Simulation summary

Q: What does SCAN give for HfZrN$_{2}$ (space group C2, #5) (lattice parameters set to HfNbN$_{2}$ values)?
A: The mean density of states in a window of roughly ±0.4 eV centred on E$_{F}$ is 0.273 states/eV per atom.